Simulation summary

compound; space group; case; observed; functional; remark; valence band maximum below the vacuum level [eV]
wurtzite AlN(10-10) surface; -; 13.5 Å film; AlN (P63mc): ionisation energy = 9.5 eV (air-exposed epitaxial film, unchanged after sputter and anneal, synchrotron ARUPS); TPSS; -; 5.6
Hg3S2Se; I-4m2; (100) surface, 4.2 Å film; -; PBE; -; 5.3
Li3PS4(100) surface; I-42m; 11.1 Å film; -; r2SCAN; -; 6.0
Al2TeSe; -; Bi substituting for Se in a sheet, 1 in 9; -; PBEsol; doubtful; 5.2
MgZnO2; P3m1; (11-20) surface, 8.2 Å film; -; PBE; -; 5.4
alpha-cristobalite SiO2; P41212; (001) surface, 10.3 Å film; SiO2 (amorphous): ionisation energy = 9.4 eV; LDA; -; 8.2
rock-salt PbSe; Fm-3m; (110) surface, 11.0 Å film; -; RPBE; -; 4.3
thortveitite-type In2Ge2O7; C2/m; (110) surface, 10.6 Å film; -; PBE; -; 7.4